Computed values

## isolated Pd adatom on clean anatase TiO₂(101)
r2SCAN+rVV10 results
shortest distance to an O atom at the transition state of the lowest-barrier hop: 2.35 Å
adatom height at the transition state of the easiest hop, relative to the clean surface's outermost atom: 0.93 Å
atoms-in-molecules (AIM) charge at the saddle point of the minimum-barrier hop: 0.24 e
Hirshfeld spin moment (absolute value) of the diffusing adatom at the top of the lowest hopping barrier: 0.00 Bohr magnetons

## single chromium adatom on the (111) surface of TiN with a full monolayer of oxygen where the next nitrogen layer would be
r2SCAN+rVV10 results
remark: an idealized termination
shortest distance to an O atom at the transition state of the lowest-barrier hop: 2.01 Å
adatom height at the transition state of the easiest hop, relative to the clean surface's outermost atom: 1.48 Å
atoms-in-molecules (AIM) charge at the saddle point of the minimum-barrier hop: 1.11 e
Hirshfeld spin moment (absolute value) of the diffusing adatom at the top of the lowest hopping barrier: 4.32 Bohr magnetons

## single Si adatom on uncoated MgO(100)
r2SCAN+rVV10 results
shortest distance to an O atom at the transition state of the lowest-barrier hop: 2.13 Å
adatom height at the transition state of the easiest hop, relative to the clean surface's outermost atom: 1.71 Å
atoms-in-molecules (AIM) charge at the saddle point of the minimum-barrier hop: -0.09 e
Hirshfeld spin moment (absolute value) of the diffusing adatom at the top of the lowest hopping barrier: 0.00 Bohr magnetons